First-principles data

InY₄Zn₂Al [No. 166] / r²SCAN / formation energy: -0.48 eV/atom
Cs₂HgTe₂ [No. 139] / MACE-MPA-0 (machine-learned potential) (remark: doubtful: it relaxed to a cell whose proportions differ from the given one's by over 8%) / formation energy: -0.82 eV/atom
CuAlTe₂ (copper aluminium ditelluride) [No. 122] / MS2 (remark: doubtful: it includes the strain energy of another functional's geometry) / formation energy: -0.35 eV/atom
V8MoWAl2 [I4/mmm] / GGA-PBEsol / formation energy: -0.11 eV/atom
CsIF₆ (cesium hexafluoroiodate(V)) [No. 166] / GGA-PBEsol / formation energy: -2.04 eV/atom
Sr₂SnS₃Se [No. 40] / GGA-PBEsol / formation energy: -1.40 eV/atom
Ag2Rh5 [I4/mmm] / vdW-DF2 (remark: doubtful: it includes the strain energy of another functional's geometry) / formation energy: 0.21 eV/atom
CdHgZn2Te4 [I-4] / HSE / formation energy: -0.53 eV/atom
Cs₂CaH₂F₂ [No. 139] / r²SCAN+D3(BJ) / formation energy: -2.02 eV/atom
CuAlSTe [No. 24] / r²SCAN / formation energy: -0.64 eV/atom
ZnAu2Sn [Pm] / r²SCAN / formation energy: -0.09 eV/atom
Ti₂TaRh₃ [No. 123] / r²SCAN+SOC (remark: doubtful: it includes the strain energy of another functional's geometry) / formation energy: -0.70 eV/atom